Calculated properties

crystal  system  theory  remark  electron affinity [eV]
GaSBr  sheet  GGA-PBE  -  4.7
WSSe  2D sheet  PBE0@PBE  doubtful  3.4
InBi₂Sb₃Te₉  2D sheet  r2SCAN+rVV10  doubtful  4.5
SnBaO₂  2D sheet, on the lattice of PbSnO2  r2SCAN+rVV10  doubtful  3.7
Sn₃GeSSe₇  2D sheet, -1% biaxial strain in its plane  SCAN  doubtful  5.4
WSeTe  2D sheet  HSE  doubtful  3.1
Pb₂SSe  2D sheet  SCAN  doubtful  2.9
Ga₂SeS  2D sheet  HSE06@PBE  doubtful  3.4
MoW₂S₄Se₂  2D sheet  GGA-PBEsol  doubtful  4.1
PbO  2D sheet  GGA-PBEsol  -  2.1
MoSe₂  2D sheet  HSE06@PBE  doubtful: the step to a band edge, which was taken from another method's bands, may not hold here  3.3
WMoTe₄  2D sheet  GGA-PBE  -  3.6